We ran rev-vdW-DF2 on GeBi$_{2}$Sb$_{2}$Te$_{7}$ (space group P$\bar{3}$m1, trigonal) (remark: doubtful: the gap is so narrow that the bands may be inverted) and found that its effective mass of electrons is 0.10 mₑ.
We ran DFT (r2SCAN) on AlGaAsSb (space group R3m, rhombohedral) and found that its effective mass of electrons is 0.22 mₑ.
We ran rev-vdW-DF2 on Bi$_{2}$Pb$_{2}$Se$_{5}$ (space group P$\bar{3}$m1, trigonal) and found that its effective mass of electrons is 0.14 mₑ.
We ran DFT-PBEsol on HgZn3Se2Te2 (space group Pmm2) (+1.5% uniaxial strain along [100], other dimensions held) (remark: doubtful: the gap is so narrow that the bands may be inverted) and found that its effective mass of electrons is 0.04 mₑ.
When sarcopside-type Ni$_{3}$P$_{2}$O$_{8}$ (space group P2$_{1}$/c, monoclinic) (P = 9 GPa) is calculated with DFT (r2SCAN), the effective mass of electrons is 2.49 mₑ.
We ran WC on LiF (lithium fluoride) (space group Fm$\bar{3}$m, cubic) (+1.6% [001] uniaxial strain) and found that its effective mass of electrons is 0.88 mₑ.
We ran DFT (r2SCAN) on TaBiSn$_{2}$O$_{6}$ (space group R$\bar{3}$, rhombohedral) (fixed Pb$_{2}$BiTaO$_{6}$ cell) and found that its effective mass of electrons is 1.29 mₑ.
When B1 magnesium sulfide ((001) biaxial strain, ε$_{∥}$ = +2%, ε$_{⊥}$ = 0) is calculated with WC, the effective mass of electrons is 0.35 mₑ.
We ran DFT (LDA) on ZrSiC$_{2}$ (space group Cm, monoclinic) (remark: doubtful) and found that its effective mass of electrons is 1.80 mₑ.
When AlInSc$_{2}$O$_{6}$ (space group R3, rhombohedral) ((0001) in-plane biaxial strain of -2%) is calculated with DFT (LDA), the effective mass of electrons is 0.56 mₑ.
When NbTaK$_{2}$O$_{6}$ (space group P4mm, tetragonal) is calculated with WC, the effective mass of electrons is 0.41 mₑ.
When demicheleite-(I) (bismuth sulfoiodide) (-1.5% [100] uniaxial strain) is calculated with rev-vdW-DF2, the effective mass of electrons is 0.33 mₑ.
When Mg2TiSiO6 (space group R3) (-1% uniaxial strain along [1-100]) is calculated with DFT-PBE, the effective mass of electrons is 2.18 mₑ.
When KAlF$_{4}$ (potassium tetrafluoroaluminate) (space group Cmmm, orthorhombic) is calculated with MS2, the effective mass of electrons is 0.57 mₑ.
We ran DFT-PBEsol on Ga2Al3P2As3 (space group R3m) (+1% uniaxial strain along [1-100]) (remark: doubtful) and found that its effective mass of electrons is 0.34 mₑ.
When MoSeTe (space group P$\bar{6}$m2, hexagonal) is calculated with DFT-PBE (remark: doubtful), the effective mass of electrons is 0.73 mₑ.